{"compound": "Al5CuRh6(0 1 0) slab", "space_group": "Cmmm, no. 65", "system": "18.8 Å film", "method": "PET-MAD-S 1.6 (machine-learned potential)", "E_surf [J/m^2]": 2.31}